unsupported (001) nanosheet comprising 6 cationic layers of orthorhombic Pca21-Hf0.5Zr0.5O2, c polar axis, Hf and Zr ordered in alternate planes, 1×2 lateral cell, 2 pairs of OH⁻ (positive face) and H⁺ (negative face), 2 Sm at Hf sites plus 1 O vacancy per 53 Å² cell, dopants in the surface cation layer of the negative face / r2SCAN+rVV10 (remark: this method missed its lab check; includes a lasting rearrangement of the host; the doped film is only metastable with the dopants in the middle; includes a rearrangement of a face with the dopants in the middle) / E_seg relative to the middle of the film (negative means favorable) -0.496 eV per Sm
M-phase (P21/c) ZrO2 (001) film with 6 layers of metal ions and vacuum on both sides, 2×1, no adsorbates, 2 Sm_Zr + 1 V_O / 54 Å², dopants in the outermost cation layer / one-shot HSE06 on r2SCAN+rVV10 orbitals and geometries (remark: the same calculation in r2SCAN+rVV10 missed its lab check; the doped film is only metastable with the dopants in the middle; includes a rearrangement of a face with the dopants in the middle) / E_seg relative to the middle of the film (negative means favorable) -0.545 eV per Sm